Calculated properties

When Mo₃MnS₈ (R-3m, rhombohedral) is calculated with TM (remark: doubtful: it includes the strain energy of another functional's geometry), the heat of formation is -0.7 eV per atom. When Ir3CuAl4 (P4/mmm) is calculated with DFT-HSE06 (remark: doubtful: it includes the strain energy of another functional's geometry), the heat of formation is -0.9 eV per atom.